DFT results

hexagonal Co4MgPb [P-6m2] (at 10 GPa) was studied in EAM (force field), where its volume equals 15 Å³ per atom. Within PET-MAD-S 1.6 (machine-learned potential), rhombohedral CuInSSe [R3m] (+1% uniaxial strain along [11-20]) is found to have a volume of 23 Å³ per atom. Within SevenNet-l3i5 (machine-learned potential), tetragonal Ba2RuNbO6 [P4/mmm] (+1.5% biaxial strain in the (110) plane) is found to have a strain-induced change in total energy of 4.873 meV per atom and an average in-plane normal stress (+ tensile, − compressive) of 3.677 GPa. Within MACE-MPA-0 (machine-learned potential), cubic LaYTi2O6 [Fm-3m] is found to have a formation energy from the elements of -3.2 eV/atom. rhombohedral NaYF4 [R-3m] was studied in PBE, where its electron effective mass equals 0.57 m₀. Within mBJ, rhombohedral YAlN2 [R-3m] is found to have an electron effective mass of 0.41 m₀. Within PBE+SOC, MgCNi3 [Pm-3m] is found to have a density of states N(E) averaged over approximately EF ± 0.2 eV of 0.877 states/eV per atom. Within PBEsol, trigonal NbW2CN2 [P3m1] (at 2 GPa) is found to have a density of states N(E) averaged over approximately EF ± 0.4 eV of 0.513 states/eV per atom. Within r2SCAN, orthorhombic Ga3PSb2 [Imm2] (-1.2% biaxial strain in the (010) plane) is found to have a longest Ga bond length in the first coordination shell of 2.647 Å and a relative change in the (010) interplanar spacing of 0.650 %. MgNiO2 [C2/m] was studied in PBE (remark: doubtful), where its formation energy from the elements equals -1.7 eV/atom. Within r2SCAN, trigonal MoSeTe [P-3m1] (remark: doubtful: it includes the strain energy of another functional's geometry) is found to have a formation energy from the elements of -0.5 eV/atom. hexagonal Pt6TaGeSi [P-6] was studied in PBEsol, where its unit cell dimension a equals 6.944 Å, its cell length c equals 3.322 Å, its D_calc equals 17.38 g/cm3 and its mean NN distance equals 2.511 Å. Within PBEsol, cubic Ru2FeV [Fm-3m] is found to have a formation energy from the elements of -0.1 eV/atom. trigonal Cu2InAlSe4 [P-3m1] was studied in LDA+U (remark: without LO-TO splitting), where its ω_max(Γ) equals 366 cm-1. Within PBEsol, orthorhombic ThAl [Cmcm] (+1.2% uniaxial strain along [100]) is found to have a density of states N(E) averaged over approximately EF ± 0.2 eV of 0.994 states/eV per atom, an average Fermi velocity of 3.546 10⁵ m/s, a strain-induced change in total energy of 0.553 meV per atom and a σ_uniaxial (tensile > 0) of 0.663 GPa. Within PBE, orthorhombic MoCr2Si6 [C222] is found to have a volume of 13 Å³ per atom. HfTa2Mo3C6 [Pm] (+3.6% shear strain between [001] and [010]) was studied in PBEsol, where its density of states N(E) averaged over approximately EF ± 0.4 eV equals 0.391 states/eV per atom, its strain-induced change in total energy equals 8.522 meV per atom and its shearing stress (τ) equals 7.144 GPa. 15R-ZnS [R3m] (-3.6% uniaxial strain along [11-20]) was studied in mBJ, where its hole conductivity effective mass (directional harmonic mean) equals 0.625 m₀. As measured, unstrained ZnS (phase not stated) has a hole mass of 0.58 m_e. tetragonal PbZn4S5 [I4/mmm] was studied in PET-OMat-S (machine-learned potential), where its volume equals 19 Å³ per atom. Within PBE, monoclinic Y2HfGeO7 [Cm] (at 2.5 GPa) is found to have a volume of 13 Å³ per atom. Within PBEsol, tetragonal SrCaHf2O6 [P4/mmm] is found to have a D_calc of 7.075 g/cm3, a mean NN distance of 2.206 Å, a unit cell dimension a of 4.085 Å, a cell length c of 8.168 Å and a mean Hf-site bond distance (CN = 6) of 2.042 Å. Within AM05, rhombohedral BiFeO3 [R3c] (spins ferromagnetic) is found to have a total magnetic moment per atom of 0.6 Bohr magnetons per atom. As measured, BiFeO3 (perovskite) has a saturation moment per atom of 0.01 μB (in a saturating field, 5 K, weak ferromagnetism of canted antiferromagnet, epitaxial film, SQUID magnetometry). An atomically thin sheet of W2MoTe6 was studied in PBEsol, where its calculated lowest direct band-gap energy E_dir equals 1.173 eV. Within r2SCAN, tetragonal Cd2SSe [P4/mmm] (at 8 GPa) is found to have a density of states N(E) averaged over approximately EF ± 0.2 eV of 0.024 states/eV per atom. Within PBEsol, tetragonal Na2Zn2CSe [P4mm] (-1.5% uniaxial strain along [110]) is found to have a strain-induced change in total energy of 1.105 meV per atom and a σ_uniaxial (tensile > 0) of -1.342 GPa. In2MnFeO6 [P-6m2] (+1.12% shear strain between [0001] and [1-100]) was studied in LDA, where its max. atomic spin moment ms equals 4.072 μ_B. Within PBE, C40 VSi2 is found to have a unit cell dimension a of 4.567 Å, a cell length c of 6.363 Å, a D_calc of 4.642 g/cm3, a mean NN distance of 2.489 Å and a shortest V–X distance (X any atom) of 2.506 Å. Experimentally, it has a = 4.56, c = 6.36 Å (C40) and a density of 4.71 g/cm³ (CrSi2 type, X-ray density). Within rigid-ion Morse (force field), SnSi3O8 [C2/m] (C2/m order) is found to have an energy difference ΔE with respect to the P2/m ordered configuration of -0.278 meV per atom. GaAl5P6 [Cm] (-2.4% uniaxial strain along [010]) was studied in LDA, where its electron effective mass equals 0.33 m₀. Pb3C2Ge [Cmc21] was studied in PW91 (remark: doubtful: it includes the strain energy of another functional's geometry), where its formation energy from the elements equals 1.1 eV/atom. Within SevenNet-0+D3(BJ) (machine-learned potential), trigonal Ga4Se3S [P3m1] (-2% biaxial strain in the (0001) plane) is found to have a volume of 23 Å³ per atom. Within PBEsol, orthorhombic Ti5VO10 [Amm2] is found to have a density of states N(E) averaged over approximately EF ± 0.4 eV of 0.585 states/eV per atom, a spin polarisation near the Fermi level of 51.55 % and a max. atomic spin moment ms of 1.525 μ_B.